the gas-phase dissociative electron attachment e⁻ + CF3OCHF2 → CHF2O + CF3⁻, parent molecule: difluoromethyl trifluoromethyl ether / CCSD(T)//ωB97X-D3(BJ) (remark: not checked against measurements) / thermochemical threshold energy at 0 K: 2.74 eV
clean (0001) surface of ruthenium, reaction Ru(EtCp)(dmpd) → C14H19Ru* + H* (by C-H scission; Ru(EtCp)(dmpd) = (2,4-dimethylpentadienyl)(ethylcyclopentadienyl)ruthenium) at a full inhibitor layer of (dimethylamino)trimethylsilane (bound by SiMe3(NMe2) → SiC5H14N* + ½ H2; 1.9 per nm²), less one molecule per cell,, supercell area of 1.57 nm² / rev-vdW-DF2//r2SCAN+rVV10 (remark: not checked against measurements) / reaction energy (from the separated reactants to the adsorbed products): -1.87 eV
initially clean Si(100)-p(2×2) with buckled dimers after adsorption of 8.5 Br atoms per nm², cell area 1.18 nm² / r2SCAN+rVV10 (remark: a rebuilt layer, which a real surface needn't reach; from a provisional projection) / mean Br-Si ICOHP (added Br bonded to 1 Si): -6.38 eV / mean Br-Si bond order ICOBI (added Br bonded to 1 Si): 0.92
tetragonal SnP, single-crystalline, (101) top surface, in-plane current with I ⟂ [010], specularity parameter p = 0 at all surfaces / r2SCAN + a Boltzmann size-effect model (remark: not checked against measurements; its bulk resistivity comes from a calculation that missed its lab check) / thin-film resistivity at 295 K (5 nm thick): 108 μΩ cm / thin-film resistivity at 295 K (10 nm thick): 73.6 μΩ cm / thin-film resistivity at 295 K (20 nm thick): 55.3 μΩ cm
a-Ta₂O₅ surface (4.7 OH·nm⁻²) after conversion of Mo(CO)₆ to Mo(CO)₅* with CO evolution, reaction Mo(CO)5* + H2 → Mo(CO)5(H2) (which leaves the surface), supercell area of 1.27 nm² / HSE06-D3(BJ)//r2SCAN+rVV10 (remark: not checked against measurements; one patch of a glass that a learned potential made; the slab has a lower form) / activation barrier (from the adsorbed state): 0.77 eV / transition-state energy (relative to the separated reactants): 0.62 eV / reaction energy (from the separated reactants to the adsorbed products): 0.25 eV / reaction energy (from the separated reactants to the separated products): 1.16 eV / desorption energy of the gaseous product: 0.91 eV
gas-phase reaction WCl5 + Si(NH2)(OSiH3)3 → W(NH2)Cl4 + SiCl(OSiH3)3, second reactant: a molecular model of an amino group on oxide; surface modeled: silicon oxynitride / transition-state theory with Eckart tunneling on ωB97M-V//ωB97X-D3(BJ) (remark: not checked against measurements; overstated, as the saddle lies below the reactants; strong spin-orbit coupling is left out) / log10 of the reaction probability per collision (100 °C, high-pressure limit): -6.8 / log10 of the reaction probability per collision (200 °C, high-pressure limit): -6.9 / log10 of the reaction probability per collision (300 °C, high-pressure limit): -7.0 / log10 of the reaction probability per collision (400 °C, high-pressure limit): -7.0
CH₂CHCH₂* → CH₂CHCH* + H* step on the Si-terminated IrSi(011) slab (axes b < a < c) / harmonic transition-state theory on r2SCAN+rVV10//rev-vdW-DF2 (remark: the same calculation in rev-vdW-DF2 missed its lab check on barriers) / log10 of the forward rate constant in s⁻¹ (200 °C): 1.7 / log10 of the forward rate constant in s⁻¹ (300 °C): 3.7 / log10 of the forward rate constant in s⁻¹ (400 °C): 5.0 / log10 of the backward rate constant in s⁻¹ (300 °C, per site at unit coverages): 3.3
Cu3Al (Pmmn), Cl on Al's site, with the a axis shorter than b / PBEsol + defect scattering theory (remark: not checked against measurements) / residual resistivity in the dilute limit (averaged over directions): 14.0 μΩ cm per at.%
splitting of Mo(C₆H₆)₂* into Mo(C₆H₆)* and C₆H₆* on the tetragonal MoSi₂(112) surface with silicon as the outermost layer / RPBE//rev-vdW-DF2 (remark: this method puts whole depositions too far uphill) / reaction energy (each species adsorbed separately): -2.70 eV
pristine tungsten (110) substrate, surface W atom (bonded to H and 10 W, and to 2 C of the adsorbate; 0.1 Å above the adsorbate-free surface's top heavy atom) beside intact adsorbed acetylacetone (enol), θ = 0.88 nm⁻² / r2SCAN+rVV10 / bond length W-H: 2.03 Å / shortest bond length W-W: 2.72 Å / longest bond length W-W: 3.19 Å / shortest bond length W-C (to the adsorbate): 2.38 Å / longest bond length W-C (to the adsorbate): 2.54 Å
V_O in amorphous In-Ga-O (In:Ga = 3:1 at. ratio), structure 6, 180 atoms per cell / HSE06 (relaxed in HSE06) + transition-state theory with r2SCAN prefactors (remark: a learned potential made the glass; not checked against measurements; corrected for the glass's own relaxation) / activation energy of the defect's diffusivity (charge +2, 100 to 400 °C): 1.28 eV / log10 of the diffusivity's Arrhenius prefactor in cm²/s (charge +2, 100 to 400 °C): -0.5
a-In–Ga–Zn–O with cation ratio In:Ga:Zn = 4:1:1, Zn atom (neighbours O at 1.88, 1.90 and 2.05 Å; nearest metal In at 2.90 Å; 1.92 Å from the defect) at an O vacancy holding one H (charge 0; as H on metal; the missing O was bonded to 2 In, 1 Ga and 1 Zn; nearest metals Zn at 1.9 Å, In at 1.9 Å, Zn at 2.7 Å, In at 2.7 Å and In at 3.5 Å) / HSE06 on r2SCAN geometries (remark: a learned potential made the glass; it may ionize in a larger cell; this form is never the stable one in HSE06) / net s spin on the atom (in its PAW sphere): 0.049 electrons / net p spin on the atom (in its PAW sphere): 0.051 electrons / net d spin on the atom (in its PAW sphere): 0.008 electrons
Zr at the Σ7 (321)[-111] symmetric tilt grain boundary in bcc Mo, 1 solute atom per 0.93 nm² / DFT (r2SCAN) (remark: not checked against measurements) / free-surface segregation energy from a substitutional site in bulk Mo (negative if bound) (solute left where the cleavage finds it): -0.94 eV
8-formula-unit CaTiO₃ perovskite supercell with 6 Hf substituted for Ti, P1, one SQS, σij = 0, pseudocubic frame with a ≤ b ≤ c / DFT (LDA) (remark: not checked against measurements; the cell is polar, so this may be a frozen ferroelectric's response; includes local shifts around the defects) / ionic polarization from formal charges: 5.0 μC/cm²
amorphous InGaZnO₄ cooled from the melt at 3 K/ps, O atom (bonded to 2 In, 1 Ga and 1 Zn at 1.91 to 2.20 Å), pristine, quenched model 1 / r2SCAN with semicore states (remark: such values missed their lab check; a learned potential made the glass) / quadrupole coupling C_Q of ¹⁷O: 3.79 MHz
wurtzite CoO(0001) with 5.7 bridging OH per nm² (a model of cobalt's native oxide), reaction O-H* + HfCl4 → O-HfCl3* + HCl at a full inhibitor layer of acetylacetone (enol) (bound by Hacac + OH* → C5H7O2* + H2O; 2.8 per nm²), 1.40 nm² cell, gas at 10 Pa / transition-state theory on optB88-vdW//r2SCAN+rVV10 (remark: not checked against measurements; from a constrained structure, not a true saddle; the products lie above the transition state; this method nearly closes the oxide's gap; with estimated vibrations) / log10 of the net rate per site in s⁻¹, ignoring competing reactions (150 °C): 4.1 / log10 of the net rate per site in s⁻¹, ignoring competing reactions (250 °C): 4.1 / log10 of the net rate per site in s⁻¹, ignoring competing reactions (350 °C): 4.1
single Ni atom on freestanding 1T-SnS₂ monolayer with one S vacancy in the top S layer, saddle-point geometry for through-sheet diffusion / r2SCAN+rVV10 / deformation energy of the sheet: 0.35 eV
the gas-phase dissociation GeCl2(NMe3)⁺ → GeCl(NMe3) + Cl⁺ / ωB97M-V//ωB97X-D3(BJ) (remark: not checked against measurements) / dissociation energy at 0 K: 8.96 eV
aqueous oxidation of the Si-H bond of Si(BH3⁻)(SiH3)(OH)-H (a cluster model of silicon with boron) by H2O2, 3 additional explicit water molecules, 1 M etchant, single-step oxidation / ωB97M-V/SMD//B3LYP-D4 (remark: this method missed its lab check; the change with temperature is unreliable; B3LYP-D4 and ωB97M-V disagree, so the saddle may be misplaced; probably too high, as this functional overestimates saddles with a long O-O bond) / Gibbs energy barrier at 80 °C (largest rise from the reactants or any minimum reached first): 152.9 kJ/mol / log10 of the Eyring rate per bond in s⁻¹ (80 °C, 1 mol/L of etchant): -9.7
HfOs (Pm-3m), r2SCAN structure / LAK + Boltzmann transport with a constant mean free path (remark: not checked against measurements) / transverse orbital magnetoresistance Δρ/ρ (averaged over three axes, with field times mean free path at 100 T nm): 1.7 % / transverse orbital magnetoresistance Δρ/ρ (averaged over three axes, with field times mean free path at 1000 T nm): 73 % / longitudinal orbital magnetoresistance Δρ/ρ (averaged over three axes, with field times mean free path at 100 T nm): 0.23 % / longitudinal orbital magnetoresistance Δρ/ρ (averaged over three axes, with field times mean free path at 1000 T nm): 2.5 %
cyclic fragment cyclo[CH₂CH₂CH₂CHCH₂CH₂CHCH] adsorbed on the θ-CuAl₂(001) surface with Al termination / optB88-vdW//rev-vdW-DF2 (remark: the same calculation in rev-vdW-DF2 missed its lab check) / formation energy (against CH4(g) and H2(g)): 6.13 eV
gas-phase reaction AlMe2(OiPr) + HF → AlMeF(OiPr) + CH4 / ωB97M(2)//PBE0-D3(BJ) / reaction enthalpy at 298 K: -189.3 kJ/mol
hydroxylated m-HfO₂(-111) with terminal and bridging OH coverages of 2.3 and 2.3 nm⁻², surface O atom (bonded to 3 Hf, and to Sn of the adsorbate; 1.1 Å below the adsorbate-free surface's top heavy atom) beside reacted Sn(NMe2)4 (turned into C8H25N4Sn (with H from the slab, on Hf and O)), θ = 0.76 nm⁻² / r2SCAN+rVV10 (remark: other products may be lower) / shortest bond length O-Hf: 2.20 Å / longest bond length O-Hf: 2.33 Å / bond length O-Sn (to the adsorbate): 2.23 Å
amorphous In-Zn mixed oxide with a molar In-to-Zn ratio of 1:3, O atom (bonded to 1 In and 3 Zn; 3.68 Å from the defect) at interstitial H (charge -1; as a hydroxyl; nearest metals Zn at 2.0 Å, Zn at 2.2 Å, Zn at 2.6 Å, In at 2.6 Å and Zn at 2.7 Å) / HSE06 on r2SCAN geometries (remark: such values missed their lab check; a learned potential made the glass; it may ionize in a larger cell; metals trap two of the electrons, and in HSE06 such forms are almost never as stable as charge +1) / quadrupole coupling C_Q of ¹⁷O: 3.27 MHz
beta-SiC, C-site Bi, charge state +1, free-carrier scattering neglected, defect concentration 1 × 10²⁰ cm⁻³ / PBEsol (partly with r2SCAN force constants) + T-matrix and Boltzmann transport (remark: the same calculation in r2SCAN missed its lab check on dopants that give free carriers; the defect's scattering is probably a little low) / mean phonon-defect scattering rate from the force-constant change alone (2 THz): 0.12 ns⁻¹ / mean phonon-defect scattering rate from the force-constant change alone (3 THz): 0.70 ns⁻¹ / mean phonon-defect scattering rate from the force-constant change alone (4 THz): 3.0 ns⁻¹ / mean phonon-defect scattering rate from the force-constant change alone (6 THz): 51 ns⁻¹ / mean phonon-defect scattering rate from the force-constant change alone (8 THz): 180 ns⁻¹ / mean phonon-defect scattering rate from the force-constant change alone (12 THz): 93 ns⁻¹
cubic Laves phase SrPd2 (Fd-3m), r2SCAN structure / r2SCAN with spin–orbit coupling / product ρλ of resistivity and mean free path (constant mean free path): 31.7 ×10⁻¹⁶ Ω m²
wurtzite AlN with Mg and Hf substituting for 25% and 25% of all cations, respectively, and confined to every second (0001) plane, unstrained Al₂₄Mg₁₂Hf₁₂N₄₈ supercell / r2SCAN+rVV10 / effective coordination number of Mg: 3.8 / mean bond length of Mg: 2.027 Å / effective coordination number of Al: 3.8 / mean bond length of Al: 1.933 Å / effective coordination number of Hf: 3.9 / mean bond length of Hf: 2.022 Å
amorphous In-Ga-Zn oxide (In:Ga:Zn = 1:1:2), In atom (bonded to 5 O at 2.08 to 2.27 Å), defect-free, quenched sample 4 / HSE06 on r2SCAN geometries (remark: such values missed their lab check, which had only other elements; a learned potential made the glass) / quadrupole coupling C_Q of ¹¹⁵In: -125 MHz
reaction TiCpCl2* → TiCl2* + (Cp)* on N/Ti-terminated TiN(100) / RPBE//rev-vdW-DF2 (remark: DFT didn't follow the whole path) / activation barrier from the adsorbed reactant: 1.42 eV
perovskite (BaTiO₃)_8 containing 1 Ti-site Al and 1 O-site F, stress-free monoclinic Cm phase, most stable ordering found, pseudocubic frame with a ≤ b ≤ c / PBEsol on r2SCAN+rVV10 geometries (remark: not checked against measurements) / mean Born effective charge of F along a: -1.52 e / mean Born effective charge of F along b: -1.52 e / mean Born effective charge of F along c: -1.93 e
amorphous SiO2 with 4.1 Si-CH3 per nm², band of the antisymmetric deformation of CH3 bonded to Si (12 modes per cell), 1.5 nm² cell / DFT (PBEsol) (remark: such values missed their lab check in r2SCAN+rVV10; one small patch, and a learned potential made the glass) / harmonic wavenumber (intensity-weighted mean): 1388 cm-1
TaMoN (P4/nmm, #129) / r2SCAN with spin–orbit coupling + Boltzmann transport (remark: the same calculation in r2SCAN missed its lab check; the phonons aren't converged; the lattice has imaginary phonons at 295 K in one or more functionals) / phonon-limited resistivity at 673 K (along a): 23.0 μΩ cm / phonon-limited resistivity at 673 K (along c): 178 μΩ cm / phonon-limited resistivity at 673 K (averaged over directions): 32.4 μΩ cm